| Crystal | Symmetry | System | Theory | Remark | Result | experiment |
|---|---|---|---|---|---|---|
| (11-20) rhombohedral SrCoGe2 surface | R-3m, rhombohedral | 4.0 Å film | DFT (r2SCAN) | - | theoretical Eg 0.00 eV | - |
| tetragonal SrTaIr2Al | I-4m2, tetragonal | Si_Al, 1 in 5 | DFT (LDA) | doubtful: it includes the strain energy of another functional's geometry | substitution energy 0.09 eV | - |
| orthorhombic ZnTiO3 (zinc metatitanate) | Cmc21, orthorhombic | (010) surface plane, 13.7 Å film | r2SCAN+rVV10 | - | theoretical direct band gap 2.705 eV | bulk ZnTiO3 (R-3): band gap 3.1 eV |
| Pd2In3 | P-3m1 | - | DFT (PBEsol) | - | average DOS within approximately ±0.4 eV of the Fermi level 0.270 states/eV per atom | - |
| Ti2AlC MAX phase | - | Zn_Ti, 1 in 16 | vdW-DF3-opt2 | - | average DOS within approximately ±0.4 eV of the Fermi level 0.480 states/eV per atom | - |
| orthorhombic RuSn | Cmmm, orthorhombic | - | DFT (r2SCAN) | - | magnetization M 0.41 μB/atom | - |
| monoclinic Sc3AlO6 | C2/m, monoclinic | Zr_Sc (5-fold site), 1 in 12 | DFT (r2SCAN) | - | substitution energy 1.84 eV | - |
| (010) monoclinic MgAgInSe3 surface | Cm, monoclinic | 6.4 Å film | DFT (PBEsol) | - | ionization potential 5.51 eV | - |
| HfB2 (hafnium diboride) | - | film, in (10-11) orientation,, about 15 Å thick | N12 | - | work function Φ 4.03 eV | - |
| (100) orthorhombic Sc2Si3 surface | Fdd2, orthorhombic | 9.0 Å film | hybrid DFT (HSE06) | - | average DOS within approximately ±0.2 eV of the Fermi level 0.399 states/eV per atom | - |
| monoclinic Ga2AlB2P5 | Cm, monoclinic | - | DFT (r2SCAN) | - | hole conductivity effective mass (directional harmonic mean) 0.285 m_0; median optical transition energy 5.237 eV; Ga2Al3P5–Ga2B3P5 mixing energy (Cm endmembers as reference) 55.02 meV atom⁻¹ | - |
| tetragonal Ti3InAl2 | P4/mmm, tetragonal | Mo_Ti (next to 8 Al and 4 Ti), 1 in 12 | hybrid DFT (HSE06) | - | substitution energy 0.45 eV | - |
| (100) orthorhombic Ag4Cu surface | Cmcm, orthorhombic | 5.9 Å film | DFT (LDA) | - | work function Φ 4.53 eV | - |
| ThSi2-type yttrium disilicide | I41/amd, tetragonal | Pd_Si, 1 in 20 | r2SCAN+D3(BJ)-ATM | - | average DOS within approximately ±0.4 eV of the Fermi level 0.395 states/eV per atom | - |
| orthorhombic Y2NiP | Amm2, orthorhombic | - | SevenNet-0 (machine-learned potential) | - | Hill-averaged shear modulus GH 26.22 GPa; Young's modulus (Voigt–Reuss–Hill average) 71.11 GPa; ν (Hill average) 0.356; longitudinal wave speed cL in a polycrystal 4.637 km/s; S-wave velocity of the polycrystalline material 2.193 km/s; Debye temperature ΘD from the average sound velocity 269.0 K | - |
| tetragonal La2PdZn4Ga3 | P-4m2, tetragonal | neutral Zn_i, 30-atom cell, from the pure elements | hybrid DFT (HSE06) | doubtful: it includes the strain energy of another functional's geometry | defect formation enthalpy ΔHf 1.24 eV | - |
| (100) tetragonal NaBTiO4 surface | I-4, tetragonal | 7.4 Å film | DFT (r2SCAN) | - | specific surface energy 1.92 J/m^2 | - |
| Y3C | - | film, in (11-20) orientation,, about 7 Å thick | SG4 | - | average DOS within approximately ±0.2 eV of the Fermi level 0.981 states/eV per atom | - |
| fluorite-type platinum dialuminide | - | Li_Pt, 1 in 16 | r2SCAN+SOC | doubtful | substitution energy 3.58 eV | - |
| monoclinic LiSc2RuO6 | P21/c, monoclinic | Ti_Sc, 1 in 8 | DFT (r2SCAN) | not the ground state | lattice parameter a 4.995 Å; b 5.273 Å; unit cell dimension c 9.101 Å; average bond length at the dopant site (6 nearest neighbors) 2.027 Å; relative change in volume per atom -0.186 % | - |
| BaTeSe2 | C2/c | (001) surface, 7.2 Å film | hybrid DFT (HSE06) | - | ionization potential 5.15 eV | - |
| (010) monoclinic Ag2Te2S surface | C2/m, monoclinic | 4.2 Å film | hybrid DFT (HSE06) | - | ionization potential 5.74 eV | - |
| Ba3Pd2Ge4 | - | film, in (110) orientation,, about 8 Å thick (on the ordered crystal's own axes), with Ni for the outermost Pd | DFT (r2SCAN) | - | work function Φ 3.05 eV | - |
| orthorhombic C3N | Cmmm, orthorhombic | neutral V_N, 32-atom cell | r2SCAN+D3(BJ) | - | total magnetic moment per cell 3 μ_B | - |
| Pt5PdCu4 | P4/mmm | (101) surface, 10.8 Å film | r2SCAN+SOC | doubtful: it includes the strain energy of another functional's geometry | specific surface energy 1.99 J/m^2 | - |
| KS | P-62m | - | DFT (PBEsol) | - | mean atomic volume 29.6 Å³/atom | - |
| Ca2Ir3Si | R-3m | As substituting for Si, 1 in 4 | DFT (r2SCAN) | - | lattice parameter a 5.492 Å; unit cell dimension c 11.94 Å; average bond length at the dopant site (6 nearest neighbors) 2.617 Å; relative change in volume per atom 0.797 % | - |
| RaIn2P2 | P63/mmc | neutral In interstitial, 30-atom cell | LAK | doubtful | total magnetic moment per cell 0.370 μ_B; maximum spin magnetic moment on a single atom 0.010 μ_B | - |
| orthorhombic ordered HfSn0.5Ge0.5O4 | Cmm2, orthorhombic | Pb_Sn, 1 in 4 | r2SCAN+SOC | - | theoretical largest Eg near the Fermi energy 2.606 eV; theoretical occupied-unoccupied gap 2.606 eV | - |
| tetragonal Na4UO5 | I4/m, tetragonal | neutral Na_i, 40-atom cell, from the pure elements | SevenNet-0 (machine-learned potential) | - | defect formation enthalpy ΔHf 0.25 eV | - |
| Ti6PtSn2 | P-62m | Cd substituting for Sn, 1 in 6 | SCAN | doubtful: it includes the strain energy of another functional's geometry | substitution energy 1.52 eV | - |
| (110) tetragonal FeAlO4 surface | I41md, tetragonal | 8.7 Å film | DFT (PBEsol) | not the ground state | mean nearest-neighbour (NN) spacing 1.774 Å; film thickness t from the outermost nuclear positions 8.405 Å; shortest nearest-neighbor distance 1.697 Å | - |